Calculated properties

PBEsol predicts that TiRuCu4 [F-43m] (on the lattice of TiAgCu4) has an e-ph coupling constant of 0.572 and a 300 K electron mean free path of 1.741 nm.
r²SCAN predicts that Cu3In intermetallic [Pm-3m] (at the lattice parameters of Cu3Al) has an e-ph coupling constant of 0.225 and a 300 K electron mean free path of 23.30 nm.
r²SCAN predicts that Zr2MoAu intermetallic [Fm-3m] (at the lattice parameters of Ti2MoAu) has an e-ph coupling constant of 0.427 and a 300 K electron mean free path of 6.052 nm.
r²SCAN gives WPt3 [Pm-3m] (remark: doubtful) an e-ph coupling constant of 1.630 and a 300 K electron mean free path of 1.067 nm.
r²SCAN gives titanium niobium germanide (TiNbGe4) [F222] an e-ph coupling constant of 0.404 and a 300 K electron mean free path of 9.111 nm.
r²SCAN predicts that WIr2 [Cmcm] (on the lattice of WNi2) has an e-ph coupling constant of 0.302 and a 300 K electron mean free path of 11.36 nm.
r²SCAN gives Ru2PtAl3 [Cmmm] an e-ph coupling constant of 0.107 and a 300 K electron mean free path of 40.21 nm.
PBEsol gives B20 PtAl [P2_13] an e-ph coupling constant of 0.137 and a 300 K electron mean free path of 17.78 nm.